dimerized Si(100)-(2×1) slab with one Si–OH and one Si–H bond per dimer (all Si–OH on the same side of the row), those unreacted O-H bonds that were held in place (2 per cell) around the step O-H* + Hf(NEtMe)4 → O-Hf(NEtMe)3* + HNEtMe, 1.2 nm² cell
functional: finite-field PBEsol
remark: not checked against measurements; the product may have lower forms; each bond is taken as a local mode
total integrated IR intensity of their stretching bands after the step (out-of-plane polarization): 12 km/mol

gaseous Zr(tBu)(OMe)3, name: (tert-butyl)trimethoxozirconium
functional: binary-encounter-Bethe (BEB) theory on G0W0 levels//ωB97X-D3(BJ)
remark: not checked against measurements
total electron-impact ionization cross section Q_ion(8 eV): 0.0393 Å²
total electron-impact ionization cross section Q_ion(10 eV): 0.484 Å²
total electron-impact ionization cross section Q_ion(12 eV): 1.75 Å²
total electron-impact ionization cross section Q_ion(15 eV): 4.84 Å²
total electron-impact ionization cross section Q_ion(20 eV): 12.0 Å²
total electron-impact ionization cross section Q_ion(30 eV): 22.0 Å²

bare Cu(111), O atom (in OH; bonded to H, and to 3 Cu of the surface) of reacted HNO3 (split into NO2 (on Cu) and OH (on Cu)), coverage 1.14 per nm²
functional: r2SCAN ΔSCF on r2SCAN+rVV10 geometries
remark: other products may be lower
BE(O 1s) relative to the Fermi edge with single-line experimental calibration: 531.03 eV

oxidation of SiH₂(SiH₃)-H at its Si-H bond by H₂O₂ with added HCl in aqueous solution (cluster model of Si), 3 further explicit waters, etchant at 1 mol/L, its parts already together, one-step oxidation
functional: ωB97M-V/C-PCM//B3LYP-D4
remark: this method missed its lab check
Gibbs free energy of association of the separated reactants into the reactant complex at 25 °C: 34.3 kJ mol⁻¹
ΔG of the product complex vs. separated reactants (25 °C): -402.5 kJ mol⁻¹

a shorted capacitor of polar (Pca21) Hf0.5Zr0.5O2 (001) between Ti-ended TiN(111) electrodes, 8 cation planes thick, ordered alloy, rock-salt TiN strained to fit the film, abrupt single-domain model, polarization counted from cubic fluorite, with 1/2 O removed and 1/2 N added for each outermost cation at its top interface, polarized toward the top interface
functional: LDA on r2SCAN+rVV10 geometries
remark: not checked against measurements; the film became distorted at an interface; the reference film became distorted at an interface
Δ(E_CBM − EF) at the top interface relative to the stoichiometric termination: 0.10 eV

a bilayer of ZrSSe (Se-Zr-S from the bottom) on SnSe2 in AbC CbA stacking, sites lettered from the bottom, anions in capitals, strained to a common lattice
functional: DFT (LDA)
remark: not checked against measurements
ΔE vs. AbC AcB stacking: 59.49 meV per unit cell
van der Waals gap (distance between facing atomic planes): 3.501 Å
ΔV (top vacuum − bottom vacuum): -38.3 mV

Os₂Al₃ (I4/mmm, no. 139), unsupported Ø 1.06 nm nanowire with [100] axial orientation, made, 20 atoms per repeat, as Al12Os8
functional: RPBE on rescaled r2SCAN geometries
remark: functionals differ widely on its moments
highest atom-resolved magnetic moment: 0.55 Bohr magnetons
minimum local magnetic moment (negative if antiparallel to the largest): -0.01 Bohr magnetons
signed sum of atomic magnetic moments in the 20-atom cell: 0.94 Bohr magnetons

Ti_Ru substitutional defect at the coincidence-site interface of RuAl(110) and Ta-terminated WC-structured TaN(0001), substituting on the most compressed Ru site, one solute atom per 1.51 nm², matched at 6:10 surface cells, rotated by 24.7°, TaN strained by 1.6% and -0.5%
functional: DFT (r2SCAN)
remark: not checked against measurements; an idealized interface, with no sites tried inside the TaN
energy change on moving the solute from a substitutional site in bulk RuAl to the segregation site: 0.51 eV

m-zirconium dioxide, Tc_Zr, net spin 1 μB at charge +2 and 2 μB at charge +1
functional: HISS
remark: such values missed their lab check
0 K emission peak width (FWHM) for capture of a CBM electron by the +2 charge state: 0.57 eV

fluorinated monoclinic HfO2(-111), with 18.3 F per nm², surface Hf atom (bonded to 4 F and O, and to N of the adsorbate; 0.1 Å above the adsorbate-free surface's top heavy atom) beside intact adsorbed Hf(NEtMe)4, coverage 0.76 per nm²
functional: r2SCAN on r2SCAN+rVV10 geometries
remark: the surface is metastable, as it has a lower form; a bond of the surface opens; less sure, as electrons probably drifted into a level that the hole pulls down
Bader charge of Hf with the core hole (hole charge included): 2.77 e

uncharged aqueous species [Sn(C₆H₄O₂)₂(H₂O)₂], distorted octahedral, singlet, ligand bound by 4 phenolic O; ligand, in any protonation state: catecholate
functional: ωB97M-V/SMD//B3LYP-D4 with no outer waters
IAO partial charge of Sn: 1.96 e
mean intrinsic atomic orbital charge per catecholate ligand: -1.19 e
mean IAO partial charge on the H₂O ligands: 0.21 e
most positive H atomic charge (IAO): 0.451 e

V_O near the interface of SiO₂ on Si₀.₇₅Ge₀.₂₅(001), Si₀.₇₅Ge₀.₂₅ lattice-matched in plane to Si, 2.0 Å into the amorphous SiO2 from interface 1, total charge +1, reaction: among the atoms of Si-H-Si, a step that breaks Si-H and forms Si-Si and O-H
functional: hybrid DFT (HSE06)
remark: one path at one site in one model; a more direct path may be much lower; not checked against measurements
forward reaction barrier: 2.71 eV

HZO (Pc, no. 7), Si_Hf, net spin 1 μB at charge -1 and 0 μB at charge -2
functional: hybrid DFT (HSE06)
transition level ε(1-/2-) measured from the VBM: 4.96 eV
transition level ε(1-/2-) measured down from the CBM: 0.66 eV

a-In-Zn-O (cation ratio In:Zn = 1:2), O atom (bonded to 5 Zn; 2.80 Å from the defect) at an O vacancy with one H 2.9 Å away (charge -1; as H on metal; the missing O was bonded to 4 Zn; the metals nearest to the vacant site are Zn at 1.5 Å, Zn at 1.6 Å, Zn at 1.8 Å, Zn at 2.3 Å and Zn at 3.2 Å)
functional: LAK on r2SCAN geometries
remark: such values missed their lab check; a learned potential made the glass; it may ionize in a larger cell; metals trap two of the electrons, and in HSE06 such forms are almost never as stable as charge +1
oxygen-17 quadrupolar coupling C_Q: -1.72 MHz

gaseous SiH3(OCH2CF3), name: (2,2,2-trifluoroethoxy)silane
functional: binary-encounter-Bethe (BEB) theory on G0W0 levels//ωB97X-D3(BJ)
remark: not checked against measurements
ionization rate constant Kiz for Maxwellian electrons at Te = 2 eV: 9.5e-17 m³/s
ionization rate constant Kiz for Maxwellian electrons at Te = 3 eV: 1.1e-15 m³/s
ionization rate constant Kiz for Maxwellian electrons at Te = 5 eV: 9.9e-15 m³/s
ionization rate constant Kiz for Maxwellian electrons at Te = 10 eV: 6.6e-14 m³/s

overall reaction WF₆(g) + B₂H₆(g) = W(s) + 2BF₃(g) + 3H₂(g)
functional: rev-vdW-DF2
remark: this method missed its lab check, putting depositions too far uphill
reaction energy without zero-point or thermal corrections: -3.50 eV
thermodynamic driving force as ΔG of reaction at 200 °C, each gas at 1 bar: -5.57 eV
thermodynamic driving force as ΔG of reaction at 300 °C, each gas at 1 bar: -5.94 eV
thermodynamic driving force as ΔG of reaction at 400 °C, each gas at 1 bar: -6.31 eV

gaseous SiCl2I, name: dichloroiodosilyl radical
functional: binary-encounter-Bethe (BEB) theory on G0W0 levels//ωB97X-D3(BJ)
remark: not checked against measurements
ionization rate constant Kiz for Maxwellian electrons at Te = 2 eV: 5.2e-16 m³/s
ionization rate constant Kiz for Maxwellian electrons at Te = 3 eV: 4.1e-15 m³/s
ionization rate constant Kiz for Maxwellian electrons at Te = 5 eV: 2.5e-14 m³/s
ionization rate constant Kiz for Maxwellian electrons at Te = 10 eV: 1.2e-13 m³/s

OH-covered amorphous SiO₂ (4.1 nm⁻²), etch step (*O)SiF3 + HF(g) + NH3(g) → *OH + NH3(g) + SiF4(g) (HF breaking the last Si-O back bond, with NH3 as the proton's relay; once the site has reacted with 1 HF), at a site where one Si atom starts bonded to F at 1.56, F at 1.57, F at 1.57, O at 1.59 Å, 1.45 nm² cell
functional: ωB97M-V//r2SCAN+rVV10 with a CCSD(T) cluster correction
remark: not checked against measurements; a better way to the gas may need less; one patch of a glass that a learned potential made; one site of one small amorphous model; the product is barely a minimum; the surface is metastable, as it has a lower form
co-desorption energy of the two gaseous products: 0.99 eV

2H-molybdenum disulphide, Nb_Mo–N_S, 2H polytype, at the measured lattice, charge 0, atom: Nb with 1 N at 2.02 Å and 5 S at 2.46 to 2.49 Å, part of the defect
functional: PBEsol ΔSCF on r2SCAN geometries
remark: such values missed their lab check, which had only other elements
Nb 3d core-level binding energy shift relative to substitutional Nb on the Mo site in charge state -1: 0.40 eV

H_i defect in amorphous In-Mg oxide, cation ratio In:Mg = 5:1, 145-atom sample no. 4
functional: DD-PBE0 + transition-state theory with r2SCAN prefactors
remark: a learned potential made the glass; the activation energy is too high, to judge by measurements on In-Ga-Zn oxides
log D (base 10, D in cm²/s) for the +1 charge state at 100 °C: -14.1
log D (base 10, D in cm²/s) for the +1 charge state at 200 °C: -11.5
log D (base 10, D in cm²/s) for the +1 charge state at 300 °C: -9.7
log D (base 10, D in cm²/s) for the +1 charge state at 400 °C: -8.5

wet-chemical oxidation of the germanium–silicon bond in Ge(SiH₃)(OH)F–SiH₃ (SiGe cluster model) by aqueous peracetic acid, 3 further explicit waters, etchant at 1 mol/L, multistep oxidation
functional: LC-ωPBE-D3(BJ)/SMD//B3LYP-D4
remark: this method missed its lab check; ωB97M-V's barriers for Ge and SiGe are far above those from measured etch rates
ΔG‡ at 25 °C (maximum rise in G from the reactants or any prior minimum): 82.9 kJ mol⁻¹
log10 k (Eyring, per bond, k in s⁻¹, 25 °C, 1 M etchant): -1.7

Mg3CdTe4 (P-43m), Mn on Mg's site, an ordered alloy, in the growth that favours it most, with chemical potentials relative to the elements of -1.17 eV for Mn and -1.96 eV for Mg
functional: r2SCAN+rVV10 with HSE06 band edges
remark: not checked against measurements
formation energy in the 0 charge state with the Fermi level at the valence band maximum: 0.10 eV
formation energy in the -1 charge state with the Fermi level at the valence band maximum: 3.44 eV
formation energy (EF = Eg/2): 0.10 eV

Hf₀.₂₅Zr₀.₇₅O₂:La (Pca2₁, 12.5% cation-site substitution, 3.12% of O sites vacant for charge balance), stress-free, one quasi-random Zr21Hf7La4O62 cell, lowest unconstrained path found for polarization reversal in 32 formula units
functional: DFT (PBEsol)
remark: not checked against measurements; the polar phase is strongly distorted
ferroelectric switching energy barrier: 60.5 meV per formula unit

4H-SiC (P63mc), Mg on Si's site next to interstitial C, 4H polytype, charge -1, spin 1/2, on the quasi-cubic site of Si, about Cs symmetry, nucleus: Si with 5 C at 1.85 to 1.95 Å, 1.95 Å from the atom with the most spin
functional: DD-PBE0 on HSE06 geometries
remark: the isotropic part lacks core polarization
isotropic hyperfine constant a(²⁹Si): 29.6 MHz
anisotropic part b of the silicon-29 hyperfine interaction (where A∥ = a + 2b): -2.22 MHz